Calculated properties

We ran GGA-PBEsol on a (110) slab of Mg2Cr2O7 (about 15 Å thick (on the ordered crystal's own axes), with Se for the outermost O) and found that its ionization potential is 5.26 eV. When a (11-20)-oriented Y2PtTe surface [R3m, rhombohedral] (6.2 Å film) is calculated with r²SCAN, the ionization potential is 3.32 eV.